First-principles data

a-SiO2 with a free-OH surface coverage of 1.4 groups/nm², etch step (*O)2Si(OH)2 + H2O(g) + H2O(g) → (*O)Si(OH)3 + *OH + H2O(g) (H2O breaking the Si-O back bond, with a second H2O as the proton's relay; once the site has reacted with 1 H2O), at the Si atom initially coordinated to four O atoms at 1.61, 1.63, 1.63 and 1.64 Å, breaking the 1.61 Å bond, 1.45 nm² supercell by r²SCAN+rVV10 (remark: not checked against measurements; one patch of a glass that a learned potential made; one site of one small amorphous model; the surface is metastable, as it has a lower form) -> simultaneous adsorption energy of both reactant molecules (below zero when bound) -2.32 eV, energy of reaction for infinitely separated reactants and products -0.48 eV, reaction energy ΔE at the most favourable site found (isolated reactants to isolated products) -0.71 eV, final-state energy relative to the separated reactants (products still adsorbed) -0.93 eV
OH/NH-terminated β-Si3N4(0001) (6.0 OH/nm², 6.0 NH/nm²), etch step (*N)2SiF2 + HF(g) + H2O(g) → (*N)SiF3 + *NH + H2O(g) (HF breaking the Si-N back bond, with H2O as the proton's relay; once the site has reacted with 1 HF; the site also has a dative bond to *NH2), periodic slab with a lateral area of 1.50 nm² by rev-vdW-DF2//r²SCAN+rVV10 (remark: not checked against measurements; the surface is metastable, as it has a lower form) -> simultaneous adsorption energy of both reactant molecules (below zero when bound) -1.44 eV, energy of reaction for infinitely separated reactants and products -0.68 eV, final-state energy relative to the separated reactants (products still adsorbed) -1.13 eV